DFT results

r2SCAN's bands fitted to HSE06's (with spin-orbit coupling) gives Mg11SnAs8 (P-3m1, #164) (temperature: 900, bands: hse06, carriers: electrons, doping: 19) an electronic band gap used (HSE06 hybrid functional, spin-orbit effects included) of 1.14 eV.